Simulation summary

Crystal & System & Functional & Remark & Si 2p3/2 core-level binding energy (CLBE, from the surface's pre-adsorption vacuum level, aligned to one measured peak) [eV] & ΔEB(Si 2p3/2) relative to the substrate line [eV] \\
\hline
amorphous SiO2 with 4.1 F per nm² & Si atom (bonded to 3 O and C) of intact adsorbed (3-aminopropyl)triethoxysilane, coverage 0.69 per nm² & PBEsol ΔSCF on r2SCAN+rVV10 geometries & its lab check passed, but had no case like this; one small patch, and a learned potential made the glass; the surface is metastable, as it has a lower form & 107.40 & -1.85 \\